DFT results

r2SCAN on HSE06 geometries predicts that interstitial Fe in 4H-SiC (P63mc) (4H polytype, charge -1, spin 1/2, about C1 symmetry, nucleus: C with 4 Si at 1.79 to 1.98 Å and 1 Fe at 2.00 Å, 2.0 Å from the atom with the most spin) (remark: in a test radical the isotropic part was over 25% off the all-electron value) has an isotropic HFCC for ¹³C of -2.50 MHz and a ¹³C anisotropic hyperfine parameter b (A∥ = a + 2b) of 3.08 MHz.